Calculated properties

rev-vdW-DF2 predicts that HCOO adsorbed on Mo(321) precovered with 3.6 N(CH3)2 per nm² (1.11 nm² cell) has a shortest bond from adsorbate O to surface Mo of 2.13 Å, a shortest bond from adsorbate C to surface Mo of 2.29 Å, a longest O-C bond length within the adsorbate of 1.38 Å and a C-H bond length within the adsorbate of 1.10 Å.